Within r²SCAN+rVV10, Pb3 Sn1 Te4 [Pm3̄m] is found to have a shear modulus of elasticity of 28.4 GPa and a tensile modulus of 70 GPa.
Within derived from VASP (r²SCAN) and from the RPA on formation and cohesion (on r²SCAN's orbitals), Sc1 Si1 Y1 [I4/mmm] is found to have a ΔEf(RPA) − ΔEf(DFT) of 0.036 eV atom⁻¹.
Within r²SCAN+rVV10, the (110) surface of Ca3Bi2O [Cmcm] is found to have a surface energy γ of 0.7 J m⁻².
Within r²SCAN+rVV10, Cs2 Li1 O4 V1 [Cmc2₁] is found to have a formation energy per atom of -2.5 eV atom⁻¹.
Be1 I4 Li2 [I4̄] was studied in r²SCAN+rVV10, where its formation energy per atom equals -1.0 eV atom⁻¹.
Co3 Fe2 Mn1 [P4/mmm] was studied in r²SCAN+DMFT at 600 K with a fixed double counting, paramagnetic, where its DMFT-calculated electronic gap of the paramagnet equals 0.0 eV, its largest instantaneous local magnetic moment along one axis from DMFT equals 3.49 μ_B and its local magnetic moment at long times in dynamical mean-field theory equals 3.26 μ_B.
Within r²SCAN+rVV10, the (001) surface plane of Li1 Mg1 O4 Sb1 [P4₁22] is found to have an ionization potential of 6.8 eV.
CuGaTeS [Cc] was studied in r²SCAN+rVV10, where its calculated density equals 5.45 g/cm³, its formation energy with respect to competing phases equals 37 meV atom⁻¹ and its cohesive energy (E_coh) equals 3.67 eV atom⁻¹.
Ra3In2O5F2 [I4/mmm] was studied in r2SCAN, where its volume per atom equals 17 Å³ per atom.
Ba1 Cu3 Ni2 [P6/mmm] was studied in r2SCAN, where its volume per atom equals 16 Å³ per atom.
B3 Fe5 [I4/mcm] was studied in r2SCAN, where its shear modulus of elasticity equals 150 GPa and its tensile modulus equals 369 GPa.
Hf1 Ti3 [P6₃/mmc] was studied in PBEsol+DMFT at 600 K with a fixed double counting, paramagnetic, where its DMFT-calculated electronic gap of the paramagnet equals 0.0 eV, its effective mass enhancement from dynamical mean-field theory equals 1.17, its DMFT Sommerfeld coefficient Cel/T per formula unit equals 11.6 mJ/(mol K²), its largest instantaneous local magnetic moment along one axis from DMFT equals 1.66 μ_B and its largest screened local moment along one axis from paramagnetic DMFT equals 0.16 μ_B.
B1 Cu1 Ir1 [Fdd2] was studied in r2SCAN, where its calculated density equals 12.62 g/cm³, its formation energy with respect to competing phases equals -40 meV atom⁻¹, its cohesive energy (E_coh) equals 5.95 eV atom⁻¹ and its total density of states (TDOS) at EF equals 0.16 per eV per atom.
Within HSE06, HfMoN2 [P63/mmc] is found to have a calculated density of 11.42 g/cm³ and a formation energy with respect to competing phases of 432 meV atom⁻¹.
Within r2SCAN, Ni1 Sb1 Sn1 [Pmn2₁] is found to have a net spin moment of 0.0 μB/atom.
Within r²SCAN+DMFT at 600 K with a fixed double counting, paramagnetic, Ga1 N1 Ta2 [P6₃/mmc] is found to have a DMFT-calculated electronic gap of the paramagnet of 0.0 eV, an effective mass enhancement from dynamical mean-field theory of 1.10, a DMFT Sommerfeld coefficient Cel/T per formula unit of 3.1 mJ/(mol K²), a largest instantaneous local magnetic moment along one axis from DMFT of 1.63 μ_B and a largest screened local moment along one axis from paramagnetic DMFT of 0.00 μ_B.